First-principles data

CsAgCl2 [P4/nmm]
functional: PBEsol
formation energy per atom: -1.26 eV atom⁻¹

LaMnFeGe2 [I-4m2]
functional: LAK
remark: doubtful: it includes the strain energy of another functional's geometry
formation energy per atom: -0.44 eV atom⁻¹